First-principles data

transition-state theory on optB88-vdW//r2SCAN+rVV10 (no better than guessing on published processes) gives the initial uptake of RuO4 after the inhibitor N,N-dimethylaniline (100 Pa; a layer with a one-molecule gap in each cell wherever it stays) on uncovered TiN(100) compared with amorphous SiO2 having an OH density of 4.1 nm⁻² (10 Pa precursor partial pressure) (remark: r2SCAN+rVV10 missed its lab check on sticking probabilities; first steps on ideal surfaces, not a film's selectivity; one patch of a glass that a learned potential made; the limits are for a further step that takes 1 s or no time; the slab has a lower form; this approach missed its lab check on selectivity) a lower limit of log10 of the uptake rate on TiN(100) over that on SiO2 at 150 °C of 10.1, a lower limit of log10 of the uptake rate on TiN(100) over that on SiO2 at 250 °C of 9.0, a lower limit of log10 of the uptake rate on TiN(100) over that on SiO2 at 350 °C of 8.2, an upper limit of the base-10 logarithm of the uptake rate on TiN(100) relative to SiO2 at 150 °C of 22.2, an upper limit of the base-10 logarithm of the uptake rate on TiN(100) relative to SiO2 at 250 °C of 21.1 and an upper limit of the base-10 logarithm of the uptake rate on TiN(100) relative to SiO2 at 350 °C of 20.3.